Simulation summary

Calculations on zinc oxide (ZnO) (space group P6_3mc) (wurtzite, (0001)[1-100] shear under constant 2 GPa hydrostatic tension, other stress components relaxed, stress and strain relative to the hydrostatic state) with r²SCAN yield a shear stress based on instantaneous area at a shear strain γ of 36.8% of 8.47 GPa and a shear stress based on instantaneous area at a shear strain γ of 38.5% of 7.88 GPa.
With GGA-PBEsol, we obtain for ordered Si-for-As substitution (1 per 8 As sites) in gallium arsenide (GaAs) (space group F-43m) (charge-neutral Ga8As7Si cell with F-43m symmetry, sheared on the (111) plane in the [11-2] direction, remaining stresses relaxed to zero) a shear stress based on instantaneous area at a shear strain γ of 21% of 4.37 GPa, a shear stress based on instantaneous area at a shear strain γ of 24.5% of 4.73 GPa, a shear stress based on instantaneous area at a shear strain γ of 28% of 4.94 GPa, a shear stress based on instantaneous area at a shear strain γ of 29.8% of 4.97 GPa, a shear stress based on instantaneous area at a shear strain γ of 31.5% of 4.94 GPa and a shear stress based on instantaneous area at a shear strain γ of 35% of 4.73 GPa.
Calculations on boron arsenide (BAs) (space group F-43m) (shear plane (111), shear direction [11-2], isotropic tension held at 2 GPa, remaining stresses relaxed, with the hydrostatically expanded crystal as the stress and strain reference) with r²SCAN yield a shear stress based on instantaneous area at a shear strain γ of 42% of 20.8 GPa and a shear stress based on instantaneous area at a shear strain γ of 45.5% of 20.7 GPa.
With RPBE, we obtain for Ru (space group Fm-3m) (in shear on (001) along [110], other stresses relaxed) a shear stress based on instantaneous area at a shear strain γ of 1.4% of 3.21 GPa and a shear stress based on instantaneous area at a shear strain γ of 3.5% of 8.03 GPa.
With RPBE, we obtain for cadmium selenide (CdSe) (space group F-43m) ((111)[11-2] shear loading, all other σij = 0) a shear stress based on instantaneous area at a shear strain γ of 1.4% of 0.15 GPa, a shear stress based on instantaneous area at a shear strain γ of 3.5% of 0.37 GPa, a shear stress based on instantaneous area at a shear strain γ of 7% of 0.69 GPa, a shear stress based on instantaneous area at a shear strain γ of 10.5% of 0.97 GPa, a shear stress based on instantaneous area at a shear strain γ of 14% of 1.21 GPa and a shear stress based on instantaneous area at a shear strain γ of 17.5% of 1.42 GPa.
With r²SCAN, we obtain for hafnium diboride (HfB2) (space group P6/mmm) (structure type AlB2, shear plane (10-10), shear direction [-12-10], other σij = 0) a shear stress based on instantaneous area at a shear strain γ of 1.4% of 3.89 GPa, a shear stress based on instantaneous area at a shear strain γ of 3.5% of 9.70 GPa, a shear stress based on instantaneous area at a shear strain γ of 7% of 19.1 GPa, a shear stress based on instantaneous area at a shear strain γ of 10.5% of 27.9 GPa, a shear stress based on instantaneous area at a shear strain γ of 14% of 35.1 GPa and a shear stress based on instantaneous area at a shear strain γ of 17.5% of 40.4 GPa.
With r²SCAN, we obtain for trinickel silicide (Ni3Si) (space group Pm-3m) (L12, (111)[11-2] shear, remaining stress components relaxed to zero) a shear stress based on instantaneous area at a shear strain γ of 1.4% of 1.39 GPa and a shear stress based on instantaneous area at a shear strain γ of 3.5% of 3.32 GPa.
Calculations on CdTe (space group F-43m) (in shear on (110) along [1-10], other stresses relaxed) with r²SCAN yield a shear stress based on instantaneous area at a shear strain γ of 42% of 2.46 GPa and a shear stress based on instantaneous area at a shear strain γ of 45.5% of 2.73 GPa.
With GGA-PBEsol, we obtain for zirconium nitride (ZrN) (space group Fm-3m) ([1-10] shear on (110) at fixed hydrostatic p = 4 GPa, other σij relaxed, σ and ε taken with respect to the unsheared state at p) (remark: past the first instability in r2SCAN) a shear stress based on instantaneous area at a shear strain γ of 14% of 28.8 GPa, a shear stress based on instantaneous area at a shear strain γ of 17.5% of 30.5 GPa, a shear stress based on instantaneous area at a shear strain γ of 21% of 30.6 GPa and a shear stress based on instantaneous area at a shear strain γ of 24.5% of 29.4 GPa.
Calculations on indium arsenide (InAs) (space group F-43m) ([11-2] shear on (111) at fixed hydrostatic p = 8 GPa, other σij relaxed, σ and ε taken with respect to the unsheared state at p) with GGA-PBEsol yield a shear stress based on instantaneous area at a shear strain γ of 21% of 1.90 GPa and a shear stress based on instantaneous area at a shear strain γ of 24.5% of 1.86 GPa.
With r²SCAN, we obtain for trinickel aluminide (Ni3Al) (space group Pm-3m) (L12, (111)[-1-12] shear, remaining stress components relaxed to zero) a shear stress based on instantaneous area at a shear strain γ of 1.4% of 0.98 GPa, a shear stress based on instantaneous area at a shear strain γ of 3.5% of 2.65 GPa, a shear stress based on instantaneous area at a shear strain γ of 7% of 6.00 GPa, a shear stress based on instantaneous area at a shear strain γ of 10.5% of 9.39 GPa and a shear stress based on instantaneous area at a shear strain γ of 14% of 12.9 GPa.
Calculations on an ordered alloy with Si on 1 of 8 P sites in InP (space group F-43m) (neutral In8P7Si cell of symmetry F-43m, in shear on (111) along [11-2], other stresses relaxed) with GGA-PBEsol yield a shear stress based on instantaneous area at a shear strain γ of 21% of 3.02 GPa, a shear stress based on instantaneous area at a shear strain γ of 24.5% of 3.31 GPa, a shear stress based on instantaneous area at a shear strain γ of 28% of 3.52 GPa, a shear stress based on instantaneous area at a shear strain γ of 31.5% of 3.67 GPa, a shear stress based on instantaneous area at a shear strain γ of 33.5% of 3.70 GPa and a shear stress based on instantaneous area at a shear strain γ of 35% of 3.68 GPa.
With r²SCAN, we obtain for Cu6Sn5 (space group C2/c) (η′-phase structure, axes b < c < a, β = 98°, in shear on (100) along [010], other stresses relaxed) a shear stress based on instantaneous area at a shear strain γ of 19% of 6.06 GPa, a shear stress based on instantaneous area at a shear strain γ of 21% of 5.98 GPa and a shear stress based on instantaneous area at a shear strain γ of 24.5% of 5.22 GPa.
With GGA-PBEsol, we obtain for W5Si3 (space group I4/mcm) (W5Si3-type structure, in shear on (110) along [1-11], other stresses relaxed) (remark: past the peak, where the crystal may have given way) a shear stress based on instantaneous area at a shear strain γ of 22.3% of 13.3 GPa.
With RPBE, we obtain for IrSi (space group Pnma) (MnP-type structure, axes b < a < c, in shear on (101) along [010], other stresses relaxed) (remark: past the first instability in r2SCAN) a shear stress based on instantaneous area at a shear strain γ of 17.5% of 10.2 GPa, a shear stress based on instantaneous area at a shear strain γ of 19.6% of 10.4 GPa, a shear stress based on instantaneous area at a shear strain γ of 21% of 10.3 GPa, a shear stress based on instantaneous area at a shear strain γ of 21.4% of 10.2 GPa, a shear stress based on instantaneous area at a shear strain γ of 21.9% of 7.50 GPa and a shear stress based on instantaneous area at a shear strain γ of 22.8% of 6.69 GPa.
Calculations on Al3Sc (space group Pm-3m) (L12 structure, in shear on (001) along [110], other stresses relaxed) with r²SCAN yield a shear stress based on instantaneous area at a shear strain γ of 1.4% of 1.22 GPa, a shear stress based on instantaneous area at a shear strain γ of 3.5% of 2.95 GPa, a shear stress based on instantaneous area at a shear strain γ of 7% of 5.57 GPa, a shear stress based on instantaneous area at a shear strain γ of 10.5% of 7.94 GPa, a shear stress based on instantaneous area at a shear strain γ of 14% of 9.91 GPa and a shear stress based on instantaneous area at a shear strain γ of 17.5% of 10.9 GPa.